When TiN(001)/a-HfO₂/TiN(001) stack with 5.2 excess O nm⁻² and an interstitial B (2.4 Å from the electrode's outer plane at interface 1, 8.6×10¹³ per cm²) is calculated with PBEsol (remark: one site in one model; includes a wider rearrangement of the stack; not checked against measurements), the formation energy at the electrode's Fermi level (against α-rhombohedral B) is -2.04 eV.